Calculated properties

At the PET-OMat-S (machine-learned potential) level, Rb2MoCl6 (Fm-3m) shows a formation energy per atom of -1.62 eV/atom. When Rb2MoCl6 (Fm-3m) is measured, the formation enthalpy is -1479 kJ/mol (single crystal, 298 K). According to MACE-MPA-0 (machine-learned potential), orthorhombic TiHf2NbS8 (Cmm2) has a min. optical phonon freq. at Γ (imag. as negative) of 54.15 cm^-1.